| compound | symmetry | method | remark | co-adsorption energy of neighbouring H2 fragments from a machine-learning interatomic potential at its own optimised geometries [eV] |
|---|---|---|---|---|
| cubic Pt2GaAl3(111) slab | Pn-3m | PET-MAD, on structures that it relaxed and DFT didn't | on (111), nearest to Al and Pt | -0.10 |